Compound; Space group; Theory; Remark; Net magnetic moment [μB per atom]
BaNi₂F₆; Pnma; DFT (r2SCAN); -; 0.0
SrInBi; Pnma; DFT (r2SCAN); -; 0.0
CaCu₆Ge₂; P4/mmm; DFT (PBEsol); -; 0.0
La₅As₄S; I4/m; DFT (r2SCAN); -; 0.0
HfMn₃; I4mm; DFT (r2SCAN); -; 0.0
LiIn₅O₈; F-43m; hybrid DFT (HSE06); -; 0.0
SrNi₂As₂; I4/mmm; DFT (r2SCAN); -; 0.0
Li₂Cd₂O₃; R-3m; DFT (r2SCAN); -; 0.0
SrNb₂O₆; Pnma; r2SCANh; -; 0.0
Ti₃ZnO; Pm-3m; DFT (PBEsol); -; 0.0
InSn₄Bi; C2/m; DFT (r2SCAN); -; 0.0
BaCu(PO₄)F; P2₁2₁2₁; r2SCAN+U; the magnetic order is undecided; 0.1
full-Heusler Fe₂VAl; -; DFT (r2SCAN); -; 0.0
CuSiAsS; R3m; hybrid DFT (HSE06); -; 0.0
Ag₃FeV₂O₈; C2/c; DFT (r2SCAN); -; 0.0
Ba₄Nb₂O₉; P6₃/m; hybrid DFT (HSE06); -; 0.0